Calculated properties

crystal, space group, system, method, remark, result
Ba2Pt3PdGa4, C222, "neutral Ga vacancy (site 2 of 3), 30-atom cell", HSE06, -, mean density of states in a window of roughly ±0.4 eV centred on E_F 0.412 states/eV per atom
calcium platinum lead oxide (CaPtPb2O6), Cmmm, -, PBEsol, -, mean density of states in a window of roughly ±0.4 eV centred on E_F 0.340 states/eV per atom
Ta2Rh3 intermetallic, Fdd2, "(010) slab, 13.1 Å slab", HSE12s, doubtful: it includes the strain energy of another functional's geometry, surface energy γ 2.94 J m⁻²
Cs2TeCl4Br2, I4/mmm, "(101) slab, 12.2 Å slab", HSE06, -, mean nearest-neighbor separation 2.837 Å; film thickness measured between the outermost atomic centers 9.650 Å; minimum interatomic distance 2.529 Å